Computed values

PBEsol on HSE06 geometries run on InGaZnO4 [P2/m], Sn on Ga's site next to Zn on Ga's site, Ga and Zn ordered in rows, charge +1, spin 1/2, about C1 symmetry, nucleus: In with 6 O at 2.15 to 2.23 Å, 4.64 Å from the atom with the most spin (remark: the isotropic part lacks core polarization) finished: isotropic ¹¹⁵In hyperfine coupling a = -28.0 MHz, axial ¹¹⁵In hyperfine coupling b (A∥ = a + 2b) = 0.55 MHz
DFT-HSE06 run on bixbyite indium oxide, nitrogen-magnesium pair (NO–MgIn), charge +1, spin 1/2, on the In site with 6 O at a mean 2.19 Å, about C1 symmetry, nucleus: In with 5 O at 2.08 to 2.20 Å, 3.06 Å from the atom with the most spin (remark: the isotropic part lacks core polarization) finished: isotropic ¹¹⁵In hyperfine coupling a = -22.3 MHz, axial ¹¹⁵In hyperfine coupling b (A∥ = a + 2b) = 1.34 MHz
DFT-HSE06 run on wurtzite gallium nitride [P6_3mc, #186], manganese-indium pair (MnGa–InGa), charge -1, spin 5/2, about Cs symmetry, nucleus: In with 4 N at 2.08 to 2.11 Å, part of the defect, 3.21 Å from the atom with the most spin (remark: the isotropic part lacks core polarization) finished: isotropic ¹¹⁵In hyperfine coupling a = 8.42 MHz, axial ¹¹⁵In hyperfine coupling b (A∥ = a + 2b) = 0.61 MHz
r2SCAN on HSE06 geometries run on monoclinic hafnium oxide, indium-aluminum pair (InHf–AlHf), charge -1, spin 1/2, about C1 symmetry, nucleus: In with 6 O at 2.09 to 2.37 Å, part of the defect, 2.66 Å from the atom with the most spin (remark: this charge is never the stable one; the isotropic part lacks core polarization) finished: isotropic ¹¹⁵In hyperfine coupling a = -52.6 MHz, axial ¹¹⁵In hyperfine coupling b (A∥ = a + 2b) = 3.52 MHz
DD-PBE0 on HSE06 geometries run on zinc-blende InP [F-43m], Na on In's site, charge -1, spin 1/2, about C3v symmetry, nucleus: In with 4 P at 2.50 to 2.58 Å, 5.17 Å from the atom with the most spin, mean of 6 alike (remark: the isotropic part lacks core polarization) finished: isotropic ¹¹⁵In hyperfine coupling a = -7.43 MHz, axial ¹¹⁵In hyperfine coupling b (A∥ = a + 2b) = -0.22 MHz
DD-PBE0 on HSE06 geometries run on diamond cubic Si [Fd-3m], In on Si's site next to Se on Si's site, charge 0, spin 1/2, about C3v symmetry, nucleus: In with 3 Si at 2.51 Å and 1 Se at 2.74 Å, part of the defect, 4.12 Å from the atom with the most spin (remark: probably depends on the cell's size; the isotropic part lacks core polarization) finished: isotropic ¹¹⁵In hyperfine coupling a = 15.9 MHz, axial ¹¹⁵In hyperfine coupling b (A∥ = a + 2b) = 6.50 MHz
r2SCAN on HSE06 geometries run on tetragonal rutile tin dioxide, indium-indium pair (InSn–InSn), charge +1, spin 3/2, about C1 symmetry, nucleus: In with 6 O at 2.06 to 2.29 Å, part of the defect, 2.22 Å from the atom with the most spin (remark: a lower, rearranged state exists; a state with opposed spins is lower; the ground state is unsure; the isotropic part lacks core polarization) finished: isotropic ¹¹⁵In hyperfine coupling a = -44.8 MHz, axial ¹¹⁵In hyperfine coupling b (A∥ = a + 2b) = -0.56 MHz